{"formula": "amorphous indium gallium oxide with an atomic In:Ga ratio of 3:1", "case": "O atom (bonded to 3 In and 1 Ga at 1.82 to 2.34 Å), defect-free, quenched sample 3", "xc": "r2SCAN with semicore states", "remark": "such values missed their lab check; a learned potential made the glass", "quadrupole coupling C_Q of ¹⁷O [MHz]": -1.82}
{"formula": "atomic H adsorbed on TiN(111), with a full layer of F in the places of the next N", "case": "coverage 1.08 per nm²", "xc": "r2SCAN+rVV10", "remark": "not checked against measurements; an idealized termination; a bond of the surface opens", "adsorption energy (negative if bound) [eV]": -1.46, "adsorption energy (against half a free H2 molecule) [eV]": 0.88}
{"formula": "gas-phase reaction MoF(OH)4 → MoF(OH)3 + OH", "xc": "a collision-limit estimate on ωB97M(2)//PBE0-D3(BJ)", "remark": "not checked against measurements", "log10 of an upper bound on the high-pressure rate constant in s⁻¹ (200 °C)": -20.2, "log10 of an upper bound on the high-pressure rate constant in s⁻¹ (300 °C)": -13.6, "log10 of an upper bound on the high-pressure rate constant in s⁻¹ (400 °C)": -8.9}
{"formula": "2×1-reconstructed Si0.5Ge0.5(100) surface, one F per dimer atom", "case": "etch step (*Ge)(*Si)SiF2 + F(g) → (*Si)SiF3 + *Ge• (F• breaking the Si-Ge back bond, from the Si side; once the site has reacted with 1 F2), at a site where one Si atom starts bonded to F at 1.59, F at 1.59, Si at 2.34, Ge at 2.38 Å, 1.22 nm² cell", "xc": "HSE06-D3(BJ)//r2SCAN+rVV10 with a CCSD(T) cluster correction", "remark": "not checked against measurements; its electronic state is in doubt; one random arrangement of the alloy", "reaction energy (from the separated reactants to the product) [eV]": -3.96}
{"formula": "α-cristobalite SiO2(101) surface with 4.9 single silanol groups per nm²", "case": "band of the bend of CH bonded to two C and Hf (mixed with the rock of CH3 bonded to N; the 3rd highest in wavenumber of 6 such; 2 modes per cell) at the reacting site after the step O-H* + HfCp(NMe2)3 → O-Hf(C5H5)(NMe2)2* + HNMe2, 1.6 nm² cell", "xc": "r2SCAN+rVV10", "remark": "such values missed their lab check in r2SCAN+rVV10; the product may have lower forms", "harmonic wavenumber (intensity-weighted mean) [cm-1]": 1086}
{"formula": "pristine C54 TiSi2(001)", "case": "surface Ti atom (bonded to H and 7 Si, and to C and Al of the adsorbate; 0.1 Å above the adsorbate-free surface's top heavy atom) beside intact adsorbed AlMe2(OiPr), coverage 0.64 per nm²", "xc": "PBEsol ΔSCF on r2SCAN+rVV10 geometries", "remark": "its lab check passed, but had no case like this; the thin slab distorts; the surface is metastable, as it has a lower form; its calibration, in a metal, may not carry over; a bond of the surface opens", "core-level Ti 2p3/2 binding energy (from the Fermi level, calibrated to one measured line) [eV]": 453.87}
{"formula": "atomic O on the Si-terminated tetragonal MoSi2(112) surface", "case": "1.2 O atoms/nm², most stable site", "xc": "RPBE on rescaled rev-vdW-DF2 geometries", "remark": "the same calculation in rev-vdW-DF2 missed its lab check on pure metals", "adsorption energy (O taken from gaseous H2O minus H2, negative if exothermic) [eV]": -0.58}
{"formula": "HfCl4 adsorbed on unpassivated 4H-SiC(11-20)", "case": "coverage 0.93 per nm², intact", "xc": "r2SCAN+rVV10", "net Bader charge on the adsorbate [e]": -0.30, "vacuum level shift on adsorption [eV]": -0.13}